First-principles data

Compound, System, Method, Minimum C-Co-N angle [degrees], Largest C–Co–N bond angle [degrees], C2Me2-Co-N angle [degrees]
gaseous Co(C2Me2)(CO)2(NO)⁺, "doublet, cation of: (2-butyne)dicarbonyl(nitrosyl)cobalt", ωB97X-D3(BJ), 101, 108, 128